First-principles data

Ag16PbMg7Ge8O32 in I-4, (100) surface; r²SCAN (remark: perhaps lowered by a distortion); surface energy 1.28 J/m²
Al2CaO4(1 0 2) surface in P21/m; r²SCAN; surface energy 1.31 J/m²
Mo17CrN36(11-20) surface in R3m, spin polarization neglected; r²SCAN; surface energy 3.26 J/m²
IrCuBa2O6(1 0 1) surface in I4/m; r²SCAN (remark: may be polar); surface energy 0.84 J/m²
ZnCa2As2(1 0 1) surface in Ibam; r²SCAN; surface energy 0.69 J/m²
AlPt8(4 1 1) surface in I4/mmm; r²SCAN; surface energy 1.85 J/m²
Ta16Mg7AsO48(0 1 0) surface in Fmmm; r²SCAN; surface energy 1.17 J/m²
Tl2HgSnTe4 in I-42m, (110) surface; r²SCAN; surface energy 0.17 J/m²